First-principles data

r2SCAN+rVV10 with PBEsol's Born charges and ε∞ run on rutile phase of TiO2, monodomain P42/mnm phase under (001) epitaxial strain of -2%, referred to ideal rutile axes a ≤ b, fixed-strain response at 0 K (remark: this method missed its lab check; undoped rutile TiO2 comes out much too soft) finished: permittivity between fields of ±1 MV/cm (normal to the film) = 232, polarization induced by 1 MV/cm (normal to the film) = 20.42 μC/cm², energy density stored at 1 MV/cm (normal to the film) = 9.50 J/cm³
r2SCAN+rVV10 run on HfF4(100), reaction Hf* + 4 F* + 4 HBr(g) → Hf vacancy + HfBr4(g) + 4 HF(g) at a top Hf atom (originally bonded to 6 F), surface area of 1.52 nm² per cell (remark: this method missed its lab check on which materials etch) finished: overall reaction energy per atom removed = 4.40 eV